Computed values

With B3LYP-D4/C-PCM, we obtain for the fifth transition state in the aqueous cleavage of the Si-N bond of Si(NH2)2F-NHSiH3 (a cluster model of silicon nitride) by two HF (3 further explicit waters, etchant at 1 mol/L, its parts already together, associative path; at this point: Si-N breaks) a silicon–nitrogen separation along the bond to the leaving group of 2.943 Å and an absolute value of the imaginary frequency of 92 cm^-1.
With PBE0-D3(BJ), we obtain for gaseous Si(NMe2)3(StBu) a Si-N bond length (central atom to ligand) of 1.719 Å, a Si-S bond length (central atom to ligand) of 2.150 Å, an intrinsic atomic orbital charge on the central Si of 1.30 e and a Bader charge of the central Si atom of 3.05 e.
With B3LYP-D4/C-PCM, we obtain for the first intermediate formed when aqueous HF cleaves the Si-N bond of the silicon nitride model cluster Si(NHSiH3)2(NH2)-NH2 (3 further explicit waters, etchant at 1 mol/L, associative path; at this point: adduct) a silicon–nitrogen separation along the bond to the leaving group of 1.753 Å, an internuclear separation R(Si–F) of the new bond of 1.735 Å and a bond angle between the newly attached and departing groups of 91 °.
With B3LYP-D4/C-PCM, we obtain for the first transition state in the aqueous cleavage of the Si-N bond of Si(OH)3-N(SiH3)2 (a cluster model of silicon nitride) by water (helped by ethylenediamine) (3 further explicit waters, etchant at 1 mol/L, associative path; at this point: Si-O forms and H transfer) a silicon–nitrogen separation along the bond to the leaving group of 1.748 Å, an absolute value of the imaginary frequency of 148 cm^-1, a silicon–oxygen separation along the forming bond of 2.087 Å and an angle between the incoming and leaving groups at the reaction center of 86 °.
With B3LYP-D4/C-PCM, we obtain for the second intermediate in the aqueous cleavage of the Si-N bond of Si(NH2)2(OH)-NHSiH3 (a cluster model of silicon nitride) by F⁻ with NH4⁺ (3 further explicit waters, etchant at 1 mol/L, its parts already together, associative path; at this point: adduct) a silicon–nitrogen separation along the bond to the leaving group of 1.735 Å, an internuclear separation R(Si–F) of the new bond of 1.717 Å and a bond angle between the newly attached and departing groups of 91 °.
Calculations on the transition state in the aqueous cleavage of the Si-N bond of Si(NH2)3-N(SiH3)2 (a cluster model of silicon nitride) by HCl (3 further explicit waters, etchant at 1 mol/L, its parts already together, direct path with no adduct; at this point: Si-Cl forms and Si-N breaks) with B3LYP-D4/C-PCM yield a silicon–nitrogen separation along the bond to the leaving group of 2.398 Å, an absolute value of the imaginary frequency of 187 cm^-1, a silicon–chlorine separation along the forming bond of 2.249 Å and an angle between the incoming and leaving groups at the reaction center of 178 °.
Calculations on the second transition state in the aqueous cleavage of the Si-N bond of Si(OSiH3)3-NHSiH3 (a cluster model of silicon oxynitride) by HF (3 further explicit waters, etchant at 1 mol/L, associative path; at this point: H transfer) with B3LYP-D4/C-PCM yield a silicon–nitrogen separation along the bond to the leaving group of 1.800 Å and an absolute value of the imaginary frequency of 741 cm^-1.
Calculations on the fifth intermediate in the aqueous cleavage of the Si-N bond of Si(NH2)(OH)2-NH2 (a cluster model of silicon nitride) by OH⁻ (3 further explicit waters, etchant at 1 mol/L, associative path; at this point: adduct) with B3LYP-D4/C-PCM yield a silicon–nitrogen separation along the bond to the leaving group of 2.115 Å.
With B3LYP-D4/C-PCM, we obtain for TS2 for Si–N bond cleavage in Si(OH)F2–NHSiH3 (silicon nitride cluster model) by HF2⁻ in water (3 further explicit waters, etchant at 1 mol/L, associative path; at this point: H transfer) a silicon–nitrogen separation along the bond to the leaving group of 1.792 Å and an absolute value of the imaginary frequency of 299 cm^-1.
With B3LYP-D4/C-PCM, we obtain for the first transition state in the aqueous cleavage of the Si-N bond of Si(NH2)3-N(SiH3)2 (a cluster model of silicon nitride) by two HF (3 further explicit waters, etchant at 1 mol/L, its parts already together, associative path; at this point: Si-F forms) a silicon–nitrogen separation along the bond to the leaving group of 1.720 Å, an absolute value of the imaginary frequency of 75 cm^-1, a silicon–fluorine separation along the forming bond of 2.522 Å and an angle between the incoming and leaving groups at the reaction center of 85 °.
With B3LYP-D4/C-PCM, we obtain for the first transition state in the aqueous cleavage of the Si-N bond of Si(SiH3)(NH2)2-NHSiH3 (a cluster model of silicon-rich nitride) by water (3 further explicit waters, in pure water, associative path; at this point: Si-O forms) a silicon–nitrogen separation along the bond to the leaving group of 1.715 Å, an absolute value of the imaginary frequency of 43 cm^-1, a silicon–oxygen separation along the forming bond of 2.667 Å and an angle between the incoming and leaving groups at the reaction center of 78 °.
With B3LYP-D4/C-PCM, we obtain for TS2 for Si–N bond cleavage in SiF3–NHSiH3 (silicon nitride cluster model) by HF2⁻ in water (3 further explicit waters, etchant at 1 mol/L, associative path; at this point: H transfer) a silicon–nitrogen separation along the bond to the leaving group of 1.789 Å and an absolute value of the imaginary frequency of 471 cm^-1.
Calculations on the third transition state in the aqueous cleavage of the Si-N bond of Si(NHSiH3)2F-NHSiH3 (a cluster model of silicon nitride) by water (helped by H2PO4⁻) (3 further explicit waters, etchant at 1 mol/L, associative path; at this point: H transfer) with B3LYP-D4/C-PCM yield a silicon–nitrogen separation along the bond to the leaving group of 1.765 Å and an absolute value of the imaginary frequency of 581 cm^-1.
Calculations on the sixth transition state in the aqueous cleavage of the Si-N bond of Si(NH2)2F-NHSiH3 (a cluster model of silicon nitride) by H3PO4 (2 further explicit waters, etchant at 1 mol/L, associative path; at this point: Si-N breaks) with B3LYP-D4/C-PCM yield a silicon–nitrogen separation along the bond to the leaving group of 3.224 Å and an absolute value of the imaginary frequency of 71 cm^-1.
With B3LYP-D4/C-PCM, we obtain for the first intermediate in the aqueous cleavage of the Si-N bond of Si(NH2)2(OH)-NHSiH3 (a cluster model of silicon nitride) by HCl (3 further explicit waters, etchant at 1 mol/L, its parts already together, associative path; at this point: adduct) a silicon–nitrogen separation along the bond to the leaving group of 1.732 Å.
Calculations on the third intermediate in the aqueous cleavage of the Si-N bond of Si(NH2)(OH)2-NHSiH3 (a cluster model of silicon nitride) by acid hydrolysis with H3O⁺ (3 further explicit waters, etchant at 1 mol/L, associative path; at this point: adduct) with B3LYP-D4/C-PCM yield a silicon–nitrogen separation along the bond to the leaving group of 1.997 Å.
Calculations on the first intermediate in the aqueous cleavage of the Si-N bond of Si(NH2)F2-NHSiH3 (a cluster model of silicon nitride) by water (helped by H3PO4) (3 further explicit waters, etchant at 1 mol/L, associative path; at this point: adduct) with B3LYP-D4/C-PCM yield a silicon–nitrogen separation along the bond to the leaving group of 1.724 Å, an internuclear separation R(Si–O) of the new bond of 1.688 Å and a bond angle between the newly attached and departing groups of 122 °.
With B3LYP-D4/C-PCM, we obtain for the first transition state in the aqueous cleavage of the Si-N bond of Si(NH2)3-N(SiH3)2 (a cluster model of silicon nitride) by water (helped by H2SO4) (3 further explicit waters, etchant at 1 mol/L, its parts already together, associative path; at this point: Si-O forms) a silicon–nitrogen separation along the bond to the leaving group of 1.698 Å, an absolute value of the imaginary frequency of 96 cm^-1, a silicon–oxygen separation along the forming bond of 2.471 Å and an angle between the incoming and leaving groups at the reaction center of 85 °.
With B3LYP-D4/C-PCM, we obtain for the first transition state in the aqueous cleavage of the Si-N bond of Si(NH2)(OH)2-NH2 (a cluster model of silicon nitride) by F⁻ (3 further explicit waters, etchant at 1 mol/L, associative path; at this point: Si-F forms) a silicon–nitrogen separation along the bond to the leaving group of 1.732 Å, an absolute value of the imaginary frequency of 154 cm^-1, a silicon–fluorine separation along the forming bond of 2.376 Å and an angle between the incoming and leaving groups at the reaction center of 81 °.
With B3LYP-D4/C-PCM, we obtain for the second transition state of H3PO4-aided water attack on the silicon nitride model cluster Si(NHSiH3)2(NH2)-NHSiH3 in aqueous solution (Si–N cleavage pathway) (3 further explicit waters, etchant at 1 mol/L, associative path; at this point: 2 H transfers) a silicon–nitrogen separation along the bond to the leaving group of 1.819 Å and an absolute value of the imaginary frequency of 908 cm^-1.
Calculations on the fifth intermediate in the aqueous cleavage of the Si-N bond of Si(NHSiH3)2F-NHSiH3 (a cluster model of silicon nitride) by HF with H3O⁺ (3 further explicit waters, etchant at 1 mol/L, its parts already together, associative path; at this point: adduct) with B3LYP-D4/C-PCM yield a silicon–nitrogen separation along the bond to the leaving group of 1.775 Å, an internuclear separation R(Si–O) of the new bond of 1.773 Å and a bond angle between the newly attached and departing groups of 91 °.
Calculations on the third transition state in the aqueous cleavage of the Si-N bond of SiH(NH2)2-NHSiH3 (a cluster model of hydrogen-rich nitride or polysilazane) by water (3 further explicit waters, in pure water, associative path; at this point: H transfer) with B3LYP-D4/C-PCM yield a silicon–nitrogen separation along the bond to the leaving group of 2.048 Å and an absolute value of the imaginary frequency of 753 cm^-1.
Calculations on the first TS of Si-N bond scission by H3PO4 in aqueous solution (Si(NH2)2F-NHSiH3 cluster model of silicon nitride) (1 further explicit water, etchant at 1 mol/L, associative path; at this point: Si-O forms) with B3LYP-D4/C-PCM yield a silicon–nitrogen separation along the bond to the leaving group of 1.683 Å, an absolute value of the imaginary frequency of 35 cm^-1, a silicon–oxygen separation along the forming bond of 2.816 Å and an angle between the incoming and leaving groups at the reaction center of 73 °.
Calculations on the transition state of the gas-phase reaction Si(CH3)2(N(CH3)2)2 + SiH(OSiH3)3 → SiH(CH3)2(N(CH3)2) + Si(OSiH3)3(N(CH3)2) (singlet path; second reactant: a molecular model of a hydride; surface modeled: silica) with ωB97X-D3(BJ) yield a distance between the Si and N atoms of the bond being broken of 2.17 Å, a Si-N Mayer bond order (breaking bond) of 0.44, a distance between the Si and H atoms of the bond being broken of 1.85 Å, a Si-H Mayer bond order (breaking bond) of 0.24, an interatomic distance R(Si-H) of the incipient bond of 1.57 Å and a Mayer bond order of the developing silicon–hydrogen bond of 0.64.
With B3LYP-D4/C-PCM, we obtain for the first Si-N cleavage intermediate (silicon nitride cluster model Si(OH)3-NHSiF3, etching species OH⁻, aqueous) (3 further explicit waters, etchant at 1 mol/L, associative path; at this point: adduct) a silicon–nitrogen separation along the bond to the leaving group of 1.865 Å.
Calculations on the third intermediate in the aqueous cleavage of the Si-N bond of SiF3-N(SiH3)2 (a cluster model of silicon nitride) by HO2⁻ (keeping its O-O bond) (3 further explicit waters, etchant at 1 mol/L, associative path; at this point: adduct) with B3LYP-D4/C-PCM yield a silicon–nitrogen separation along the bond to the leaving group of 2.046 Å.
Calculations on the third transition state of HF2⁻ attack on the silicon nitride model cluster Si(NH2)2F-NHSiH3 in aqueous solution (Si–N cleavage pathway) (3 further explicit waters, etchant at 1 mol/L, associative path; at this point: H transfer) with B3LYP-D4/C-PCM yield a silicon–nitrogen separation along the bond to the leaving group of 1.906 Å and an absolute value of the imaginary frequency of 1018 cm^-1.
Calculations on the transition state in the aqueous cleavage of the Si-N bond of Si(CH3)2(NH2)-NHSiH3 (a cluster model of SiCN) by water (3 further explicit waters, in pure water, direct path with no adduct; at this point: Si-O forms, Si-N breaks and H transfer) with B3LYP-D4/C-PCM yield a silicon–nitrogen separation along the bond to the leaving group of 1.909 Å, an absolute value of the imaginary frequency of 90 cm^-1, a silicon–oxygen separation along the forming bond of 2.592 Å and an angle between the incoming and leaving groups at the reaction center of 170 °.
Calculations on the third transition state in the aqueous cleavage of the Si-N bond of Si(NH2)2-NH in the ring Si(NH2)2NH(SiH2NH)2 (a cluster model of silicon nitride) by OH⁻ (3 further explicit waters, etchant at 1 mol/L, associative path; at this point: H transfer) with B3LYP-D4/C-PCM yield a silicon–nitrogen separation along the bond to the leaving group of 1.914 Å and an absolute value of the imaginary frequency of 669 cm^-1.
With B3LYP-D4/C-PCM, we obtain for the third transition state of H2F3⁻ attack on the silicon nitride model cluster SiF3-N(SiH3)2 in aqueous solution (Si–N cleavage pathway) (3 further explicit waters, etchant at 1 mol/L, associative path; at this point: 3 H transfers) a silicon–nitrogen separation along the bond to the leaving group of 1.906 Å and an absolute value of the imaginary frequency of 274 cm^-1.
With B3LYP-D4/C-PCM, we obtain for the fourth transition state in the aqueous cleavage of the Si-N bond of Si(NH2)2F-NH2 (a cluster model of silicon nitride) by H3PO4 (3 further explicit waters, etchant at 1 mol/L, associative path; at this point: H transfer) a silicon–nitrogen separation along the bond to the leaving group of 1.911 Å and an absolute value of the imaginary frequency of 510 cm^-1.
Calculations on the third intermediate in the aqueous cleavage of the Si-N bond of SiH2(NH2)-NHSiH3 (a cluster model of hydrogen-rich nitride or polysilazane) by water (helped by H3PO4) (3 further explicit waters, etchant at 1 mol/L, associative path; at this point: adduct) with B3LYP-D4/C-PCM yield a silicon–nitrogen separation along the bond to the leaving group of 1.972 Å.